Calculated properties

When the aqueous conversion of [ZrF4(H2O)4] (dodecahedral, singlet) to [ZrF4(H2O)2] (octahedral, singlet) (mass-balanced with liquid-phase water) is calculated with ωB97M-V/SMD//B3LYP-D4 with no outer waters (remark: not checked against measurements), the standard Gibbs energy change at 25 °C is -24.8 kJ/mol. We ran ωB97M-V//r2SCAN+rVV10 with a CCSD(T) cluster correction on the etch step (*Si)3SiF + H2O(g) + H2O(g) → (*Si)3Si(OH) + HF(g) + H2O(g) (H2O replacing F, with a second H2O as the proton's relay) on Si(111), with one F on each top Si atom (1.15 nm² cell) (remark: r2SCAN+rVV10 missed its lab check on barriers) and found that its activation barrier (from the adsorbed state) is 0.34 eV, its transition-state energy (relative to the separated reactants) is -0.26 eV, its reverse barrier (from the adsorbed products) is 0.28 eV and its overall barrier (largest rise from any state to a later one, desorption included) is 0.85 eV. When an O vacancy near the interface of GeO2 on Ge(001) (0.6 Å into the amorphous GeO2 from interface 1, total charge 0, reaction: Ge-Ge + H2O → Ge-OH + H-Ge) is calculated with HISS (remark: one path at one site in one model; an end point may not be fully relaxed; may include a change elsewhere in the stack; not checked against measurements), the energy of the initial state relative to the neutral site alone and H2O in the gas is 0.22 eV, the energy of the transition state relative to the neutral site alone and H2O in the gas is 0.72 eV and the energy of the final state relative to the neutral site alone and H2O in the gas is -0.45 eV. We ran transition-state theory on ωB97M-V//r2SCAN+rVV10 on HfCl4 adsorbed on a full inhibitor layer of butanethiol (bound by BuSH + OH* → C4H9S* + H2O; 3.3 per nm²) on a-HfO₂ (6.7 OH/nm²) (lateral cell area: 1.19 nm²) (remark: not checked against measurements; one patch of a glass that a learned potential made; with estimated vibrations) and found that its Arrhenius activation energy of molecular desorption (250 °C) is 1.69 eV, its log10 of the rate constant of molecular desorption in s⁻¹ (150 °C) is -2.0, its log10 of the rate constant of molecular desorption in s⁻¹ (250 °C) is 1.9 and its log10 of the rate constant of molecular desorption in s⁻¹ (350 °C) is 4.5. When a hydroxyl's O at interstitial H (charge +1) in melt-quenched amorphous InGaZnO₄ (quench rate 3 K/ps) is calculated with LAK on r2SCAN geometries (remark: such values missed their lab check; a learned potential made the glass; some sites include a lasting rearrangement of the glass), the size of the quadrupole coupling C_Q of ¹⁷O (mean over 26 sites) is 5.54 MHz, the size of the quadrupole coupling C_Q of ¹⁷O (lowest of 26 sites) is 3.10 MHz, the size of the quadrupole coupling C_Q of ¹⁷O (highest of 26 sites) is 7.45 MHz, the scatter (1σ) of the size of the quadrupole coupling C_Q of ¹⁷O (over 26 sites) is 0.95 MHz, the size of the quadrupole coupling C_Q of ¹⁷O (mean over the 4 sites where it's bonded to 2 In and 1 Zn) is 5.96 MHz and the size of the quadrupole coupling C_Q of ¹⁷O (mean over the 3 sites where it's bonded to 1 In and 1 Ga) is 5.34 MHz. When the removal of one surface atom as GeBr2(g) on Br-adsorbed Ge(100) (θ = 3.1 Br/nm², clean starting surface: p(2×2), buckled dimers) (lateral cell area of 1.28 nm²) is calculated with RPBE//r2SCAN+rVV10 (remark: not checked against measurements; an upper bound), the removal energy (at the easiest site found, with any ligands taken from the surface) is 2.11 eV. We ran CCSD(T)//ωB97X-D3(BJ) on the CrBr₂ + Br⁺ + 2e⁻ channel in the electron ionization of gas-phase CrBr₃ (remark: not checked against measurements; some of this molecule's thresholds have a large triples correction) and found that its thermochemical threshold energy at 0 K is 13.95 eV. When the gas-phase dissociative ionization e⁻ + ZnEt → Zn + C2H5⁺ + 2 e⁻ is calculated with r2SCAN-D4//ωB97X-D3(BJ) (remark: not checked against measurements), the thermochemical threshold energy at 0 K is 8.76 eV.